## amorphous indium-gallium oxide (1:2 In:Ga), O atom (bonded to 2 In and 1 Ga; 3.46 Å from the defect) at interstitial H (charge +1; as a hydroxyl; nearest metals Ga at 2.3 Å, Ga at 2.7 Å, In at 2.7 Å, Ga at 2.8 Å and Ga at 2.9 Å)
LAK on r2SCAN geometries results
remark: such values missed their lab check; a learned potential made the glass; includes a lasting rearrangement of the glass
nuclear quadrupole coupling constant C_Q of ¹⁷O: 5.89 MHz

## sapphire (aluminium oxide), Ca_Al–Cl_O, net charge +2, spin quantum number 1, approx. C1 local symmetry
HSE06 results
total aluminum spin population: -0.03 electrons
total calcium spin population: 0.03 electrons
total chlorine spin population: 0.01 electrons
total oxygen spin population: 1.99 electrons

## surface-fluorinated monoclinic ZrO2(-111) (F coverage: 18.0 atoms/nm²), reaction Zr* + 4 F* + 3 Hacnac(g) → Zr vacancy + ZrF(acnac)3(g) + 3 HF(g) (acnac = 4-iminopent-2-en-2-olate) at a top Zr atom (originally bonded to 6 F; already out on the surface, 6.4 Å from its lattice site), restructured surface, 1.33 nm² supercell
r2SCAN+rVV10 results
remark: this method missed its lab check on which materials etch; the last uptake includes an O atom's return to its site; the surface has many rebuilt forms, and lower ones may exist; the surface is metastable, as it has a lower form
overall energy of reaction per atom etched: 2.96 eV

## a single Ge adatom on monolayer WSe2
rev-vdW-DF2 results
remark: the same calculation in r2SCAN+rVV10 missed its lab check on barriers
activation energy for adatom hopping along the easiest direction: 0.290 eV